[r²SCAN] Al2Cu (space group I4/mcm), Ti substitutional on Al, θ phase structure, 96-site supercell: largest eigenvalue of the elastic dipole tensor = 2.4 eV